Simulation summary

O-deficient orthorhombic Pca2_1 ZrO₂ with uncompensated vacancies on 1.56% of the O sites, (001)-oriented layer strained -2% along both in-plane axes, Zr₃₂O₆₃ cell by r²SCAN+rVV10 (remark: not checked against measurements) -> mean static dielectric constant at fixed strain 23.5, static relative permittivity εr along the film normal at constant strain 26.0, direction-averaged optical permittivity 5.28, long-axis (a) static dielectric constant, strain-clamped 20.3, ε22(0), electronic plus ionic, at fixed strain 24.3, static dielectric tensor component ε33 at fixed strain, with 3 along the polar axis c 26.0
the gas-phase reaction Se(NHtBu)2 → Se(NH2)(NHtBu) + Me2C=CH2 by ωB97M-V//PBE0-D3(BJ) (remark: not checked against measurements) -> heat of reaction at 298 K (ΔH, negative if exothermic) 72.5 kJ/mol, reaction Gibbs free energy at 298 K and 1 bar 13 kJ/mol, reaction Gibbs free energy at 500 K and 1 bar -28 kJ/mol, reaction Gibbs free energy at 700 K and 1 bar -69 kJ/mol
(314̄0)-oriented 180° domain wall in ZnO with the wurtzite structure, IDB* structure, kink-kink separation 3.5 cells, kink-mediated wall motion using the existing kinks by r2SCAN (remark: not checked against measurements) -> wall energy 185.1 mJ/m², areal energy barrier for rigid domain-wall motion by one step 64.1 mJ/m², change in polarization across the domain wall 169.3 μC/cm²
thermal ALD of Ir on Ir(111) from Ir(EtCp)(CO)2, then O3, then H2, doses: 10 Pa for 2 s then 100 Pa for 10 s then 100 Pa for 10 s, with 5 s purges by a mean-field microkinetic model on r²SCAN+rVV10//rev-vdW-DF2 (worse than guessing on published processes) (remark: this model missed its lab check; the precursor already loosens a ligand as it lands; the model has no sink for the precursor's carbon, so any that stays limits growth) -> onset temperature of the ALD window in a scan from 50 to 400 °C 300 °C
reaction 5 Al3Sc(s) + [Al(N(CH3)2)3]2(g) → 4 Al4C3(s) + AlN(s) + 5 ScN(s) + 18 H2(g) by rev-vdW-DF2 (remark: this method missed its lab check, putting depositions too far uphill) -> reaction energy without zero-point or thermal corrections -10.71 eV, ΔG_rxn (200 °C, each gas at 1 bar) -23.68 eV, ΔG_rxn (300 °C, each gas at 1 bar) -25.50 eV, ΔG_rxn (400 °C, each gas at 1 bar) -27.38 eV
AbC AcB-stacked antiparallel bilayer ZrSe₂, stacking order: bottom → top, anions: uppercase by optB86b-vdW (remark: not checked against measurements) -> dipole potential step (upper vacuum relative to lower vacuum) 88.5 mV, rigid-layer shear mode frequency 13.5 1/cm, rigid-layer compressional mode frequency 32.0 1/cm, electrostatic potential offset Δφ of the upper layer relative to the lower (averaged over atomic positions) 75.6 mV
Ca₇N₂Tl₃ (Cmmm, #65), r2SCAN-optimized geometry with lattice parameters c < a < b by r²SCAN + Boltzmann transport with a constant mean free path (remark: this method missed its lab check; may not be converged; so anisotropic that a polycrystal's value can lie far from the mean) -> Hall carrier density at 295 K from the absolute value of the average Hall coefficient 1.26 ×10²² cm⁻³, Hall mobility at 295 K divided by the mean free path in nm 2.15 cm² V⁻¹ s⁻¹
Al substituting for Hf in a stack of monoclinic HfO₂(010) sandwiched between Mo(110) electrodes with 5.6 extra O atoms/nm², interface 1, m-HfO₂ side, 8.0 Å from the electrode's surface plane, site bonded to 7 O, 9.4×10¹³ /cm² by r2SCAN (remark: one site in one model; not checked against measurements) -> formation energy at the Fermi level of the electrode, with fcc Al and hcp Hf as reservoirs 2.37 eV
hydroxylated monoclinic ZrO2(-111), with 4.5 bridging OH per nm², reaction OH* + BuSH → SBu* + H2O (BuSH = butanethiol), 1.33 nm² cell, gas at 10 Pa by transition-state theory on r²SCAN+rVV10 (remark: not checked against measurements) -> Arrhenius activation energy for desorption of the gaseous product at 250 °C 1.06 eV, base-10 logarithm of the Arrhenius A factor for release of the gaseous product from the surface, in s⁻¹, at 250 °C 16.4, lg(k_des/s⁻¹) for gaseous product desorption, T = 250 °C 6.2
wurtzite GaN (P63mc), Ru on Ga's site, with the pure elements as reservoirs by HSE06 (remark: a lower state may be missing; a hybrid suits this metal reservoir poorly; not checked against measurements) -> ΔHf (EF = E_VBM + Eg/2) 3.56 eV, equilibrium charge state for a mid-gap Fermi level 1 e, formation energy (charge +2, Fermi level at VBM) 1.46 eV, formation energy (charge +1, Fermi level at VBM) 1.95 eV, formation energy (charge 0, Fermi level at VBM) 4.42 eV, formation energy (charge -1, Fermi level at VBM) 7.33 eV
surface reaction SiH₄_ads → SiH₃_ads + H_ads on Mo(110) with 6.2 × 10¹⁴ cm⁻² of preadsorbed Br, lateral cell area: 1.12 nm² by harmonic transition-state theory on r²SCAN+rVV10//rev-vdW-DF2 (remark: the same calculation in rev-vdW-DF2 missed its lab check on clean surfaces' barriers) -> log10 of the reactive uptake coefficient at 300 °C, excluding site blocking by the layer 0.0
wurtzite AlN, arsenic-on-aluminum substitution (As_Al), charge -1, spin 1/2, about Cs symmetry, nucleus: Al with 4 N at 1.82 to 1.91 Å, 3.43 Å from the atom with the most spin by DD-PBE0 on HSE06 geometries (remark: this charge is never the stable one; the isotropic part lacks core polarization) -> isotropic component of the aluminum-27 hyperfine interaction -6.18 MHz, ²⁷Al anisotropic hyperfine constant b (A∥ = a + 2b) 1.05 MHz
Cl-covered Si(001)-2×1, strained by −3.0% in its plane, reaction H2(g) + Cl* → H* + HCl(g) (exchange with a surface group; the two bonds swap partners) at a surface Si atom, 2.22 nm² cell by transition-state theory on ωB97M-V//r²SCAN+rVV10 (remark: not checked against measurements) -> log10 of the gas-surface reaction rate in s⁻¹ per free site at a reactant gas pressure of 1 Torr and 400 °C -13.4, log10 of the gas-surface reaction rate in s⁻¹ per free site at a reactant gas pressure of 1 Torr and 600 °C -9.4, log10 of the gas-surface reaction rate in s⁻¹ per free site at a reactant gas pressure of 1 Torr and 800 °C -6.9, log10 of the gas-surface reaction rate in s⁻¹ per free site at a reactant gas pressure of 1 Torr and 1000 °C -5.1
CHCHCHCHCH adsorbed on the N/Ti-terminated TiN(100) surface by rev-vdW-DF2 -> net charge of the adsorbed species by Bader analysis -1.24 e, ΔΦ_ads at an area of 1.07 nm² per adsorbate 0.79 eV, ω_max of the adsorbate (harmonic) 2947 1/cm
tetragonal SrTiO₃(001) (clean, TiO₂-terminated), etch step *OH + *OH → *O + H2O(g) (H2O forming from OH and a neighbouring OH; once the site has reacted with 2 HBr), A = 1.21 nm² per surface cell by transition-state theory on rev-vdW-DF2//r²SCAN+rVV10 (remark: not checked against measurements; the initial surface may have a lower form; the products lie above the transition state) -> log10 of the rate constant of the barrier-crossing step at 25 °C, with k in s⁻¹ 0.4, log10 of the rate constant of the barrier-crossing step at 250 °C, with k in s⁻¹ 5.7, log10 of the rate constant of the barrier-crossing step at 600 °C, with k in s⁻¹ 8.5
gaseous Ru(CO)4(NCMe), name: (acetonitrile)tetracarbonylruthenium by ωB97X-D3(BJ) -> Hirshfeld charge on Ru 0.17 e, minimum Hirshfeld fragment charge of one carbonyl ligand -0.10 e, most positive carbonyl ligand charge (Hirshfeld) -0.05 e, Hirshfeld charge on the acetonitrile ligand 0.19 e
CH₂CHCH₂O(a) → CH₂CHCH₂(a) + O(a) on the Ru(0001) facet by r²SCAN+rVV10//rev-vdW-DF2 (remark: not checked against measurements) -> ΔrE for separately adsorbed species -1.09 eV
all-amorphous HfO₂-on-SiO₂ stack, O atom (bonded to 3 Hf at 2.02 to 2.21 Å; 2.0 Å from the defect's centre; 3.5 Å into the amorphous HfO2 from the interface) at an O vacancy (charge 0; 2.7 Å into the amorphous HfO2 from the interface) in a stack by HSE06 ΔSCF (remark: atoms' shifts narrowly missed their lab check; one small model of the interface) -> O 1s binding energy shift with respect to the same atom without the defect 0.10 eV
polar orthorhombic (Pca21) ZrO2 with Lu on 6.25% of the cation sites and compensating vacancies on 1.56% of the O sites, (001) film at +2% biaxial strain, one quasi-random Zr30Lu2O63 cell by r²SCAN+rVV10 -> calculated density 6.053 g/cm^3, effective frequency of the polar lattice vibrations 281 1/cm
monoclinic Ga₂O₃, chromium-on-gallium substitution (Cr_Ga), charge +1, spin 1, on the Ga site with 6 O at a mean 2.00 Å, about Cs symmetry, nucleus: Ga with 6 O at 1.93 to 2.12 Å, 3.14 Å from the atom with the most spin, mean of 2 alike by r²SCAN on HSE06 geometries -> ⁶⁹Ga quadrupole coupling constant 9.93 MHz, spin density integrated over the atom's Voronoi cell 0.003 electrons
rock-salt LaSb (Fm3̄m, #225), crystal structure from r2SCAN by LAK + Boltzmann transport with a constant mean free path (remark: the same calculation in r2SCAN missed its lab check; without dispersion, so weakly bound layers or chains may lie too far apart; its Fermi surface is small, so slight doping could change this greatly) -> Hall carrier density at 295 K from the absolute value of the average Hall coefficient 0.0706 ×10²² cm⁻³, Hall mobility at 295 K divided by the mean free path in nm 2.93 cm² V⁻¹ s⁻¹
cleavage of the Si–Si bond in the Si cluster model Si(OH)₃-SiH₃ by aqueous OH⁻, microsolvated by 6 extra waters, 1 mol/L etchant, associative route by ωB97M-V/C-PCM//B3LYP-D4 (remark: this method missed its lab check; the change with temperature is unreliable) -> decadic logarithm of the Eyring–Polanyi rate per bond in s⁻¹ at 80 °C with etchant at 1 mol dm⁻³ 4.8
a-Al₂O₃ (7.2 OH/nm²), reaction [C4H10O3P]* + Mo(CO)6 → [C4H10O3P]Mo(CO)5* + CO at a full inhibitor layer of butylphosphonic acid (bound by BuPO3H2 + OH* → PC4H10O3* + H2O; 5.4 per nm²), slab cell with a surface area of 1.11 nm² by optB88-vdW//r²SCAN+rVV10 (remark: not checked against measurements; one patch of a glass that a learned potential made; the reference layer relaxed to a lower form; the slab has a lower form) -> reaction energy including product desorption, relative to the separated reactants 1.25 eV
organosilicate glass (SiCOH) with one methyl group to each Si (modelled as Si22C22O33H66), one HCl molecule, at one cell's bottleneck, centred 1.96 Å from the nearest atom of the undisturbed glass, closest contact H to O 1.68 Å by transition-state theory on r²SCAN+rVV10 (remark: not checked against measurements; the glass is a bond-switching model; one of the path's saddles is unconfirmed, so the barrier may be too low; a lower path may be missing; uncertain by an order of magnitude or more; a real film may be far more permeable) -> log₁₀[P/(mol m⁻¹ s⁻¹ Pa⁻¹)] (that cell, dilute gas, 200 °C) -16.0, log₁₀[P/(mol m⁻¹ s⁻¹ Pa⁻¹)] (that cell, dilute gas, 400 °C) -15.8
CH₃C(C)CH₃ adsorbed on the Si-terminated Mo₅Si₃(110) surface by rev-vdW-DF2 -> shortest C–Si bond length between adsorbate and surface 1.87 Å, shortest C–Mo bond length between adsorbate and surface 2.32 Å, d_max(C-C) within the adsorbate 1.51 Å
amorphous mixed oxide of indium, gallium and zinc in the atomic proportions 10:1:1, O atom (bonded to 3 In; 3.45 Å from the defect) at interstitial H (charge -1; as H on metal; nearest metals In at 1.8 Å, In at 1.9 Å, Ga at 3.1 Å, Ga at 3.3 Å and In at 3.3 Å) by r2SCAN (remark: such values missed their lab check; a learned potential made the glass; usually not the lowest form at this charge; includes a lasting rearrangement of the glass) -> ¹⁷O QCC (C_Q) 2.60 MHz, quadrupolar asymmetry parameter ηQ 0.22
isolated Ru atom on a suspended pristine 1T-TiS₂ monolayer by HSE06+rVV10 on r²SCAN+rVV10 geometries (remark: not checked against measurements; assumes that the spin changes freely) -> penetration barrier through the sheet from the landing site 1.64 eV, trans-sheet penetration energy barrier measured from the deepest adsorption or binding site 1.72 eV
gaseous AlCl(NEt2), name: chloro(diethylamido)aluminium by binary-encounter-Bethe (BEB) theory on Hartree-Fock orbitals with an ωB97M-V threshold (remark: not checked against measurements) -> total electron-impact ionization cross section at 8 eV 0.0616 Å², total electron-impact ionization cross section at 10 eV 0.489 Å², total electron-impact ionization cross section at 12 eV 1.08 Å², total electron-impact ionization cross section at 15 eV 2.83 Å², total electron-impact ionization cross section at 20 eV 7.05 Å², total electron-impact ionization cross section at 30 eV 13.0 Å²
additional magnesium atom in the amorphous MgAl₂O₄ matrix, total cell charge 0, mean over cells of the lowest-energy site by r²SCAN+rVV10 on r²SCAN geometries (remark: not checked against measurements; a learned potential made the glass; charge or spin leaves the guest in some cells) -> E_sol vs. bulk Mg 0.89 eV, solution energy (atomic Mg reference) -0.92 eV
the gas-phase reaction ScCl3(C2H4) → ScCl3 + C2H4 by a collision-limit estimate on ωB97M(2)//PBE0-D3(BJ) (remark: not checked against measurements) -> log10 of an upper bound on the high-pressure rate constant in s⁻¹ at 200 °C 7.7, log10 of an upper bound on the high-pressure rate constant in s⁻¹ at 300 °C 9.3, log10 of an upper bound on the high-pressure rate constant in s⁻¹ at 400 °C 10.3
TeH⁺ + Cl + 2e⁻ channel in electron ionization of gaseous TeHCl by ωB97M-V//ωB97X-D3(BJ) (remark: not checked against measurements) -> thermodynamic energy threshold E_thr at 0 K 11.53 eV
[Fe(NH₃)₂(H₂O)₄]³⁺(aq) + NH₃(aq) ⇌ [Fe(NH₃)₃(H₂O)₃]³⁺(aq) + H₂O by r²SCAN-D4/SMD//B3LYP-D4 with 12 explicit outer waters (remark: the same calculation in ωB97M-V/SMD missed its lab check; the method's mean absolute error on like measurements is 1.9 log units) -> log10 of the complex formation constant at 25 °C 0.5